DFT results

a-SiO2 (4.1 OH/nm²), reaction O-H* + TaCl5 → O-TaCl4* + HCl, A = 1.45 nm² per cell
functional: HSE06-D3(BJ)//r2SCAN+rVV10
remark: r2SCAN+rVV10 missed its lab check on barriers; a lower path may exist; one patch of a glass that a learned potential made; the saddle may be that of another motion; the slab has a lower form
ΔE‡ (from the adsorbed state): 0.78 eV
ΔE_TS (vs. separated reactants): -0.45 eV

otherwise H-terminated Si(001)-(2×1), reaction SiH2Cl2(g) → SiH2Cl* + Cl* (dissociative adsorption) at neighbouring atoms of two dimers in one row (bare Si and bare Si), A = 2.36 nm² per surface cell
functional: RPBE//r2SCAN+rVV10
remark: r2SCAN+rVV10 missed its lab check on barriers
transition-state energy relative to the adsorbed state: 0.25 eV
relative energy of the transition state (zero = separated reactants): 0.50 eV
E_a,rev: 2.31 eV
overall activation energy, largest rise from any state to a later one: 0.50 eV